Calculated properties

Crystal; Space group; System; Theory; Result
BeZnHg3Te5; Pm; (001) in-plane biaxial strain of -3%; PBEsol; "total energy per atom referenced to zero strain 13.83 meV atom⁻¹; mean in-plane normal stress in the tension-positive convention -2.402 GPa"
Cd3BeSeTe3; P3m1; -; HSE06; electron effective mass m* 0.14 m_e
Ba5As2OSe; P4/mmm; -; SevenNet-0 (machine-learned potential); "polycrystalline shear modulus in the Voigt-Reuss-Hill approximation 14.02 GPa; VRH Young's modulus 35.78 GPa; single-crystal elastic constant C11 55.55 GPa; single-crystal elastic constant C12 16.34 GPa; single-crystal elastic constant C13 13.95 GPa; single-crystal elastic constant C33 42.34 GPa"
Li2MgGeTe4; I-4; -; WC; "single-crystal elastic constant C33 32.93 GPa; single-crystal elastic constant C44 11.37 GPa; Hill-averaged Poisson ratio 0.358; longitudinal wave speed c_L in a polycrystal 3.046 km/s; S-wave velocity of the polycrystalline material 1.433 km/s; Θ_D (elastic) 152.2 K"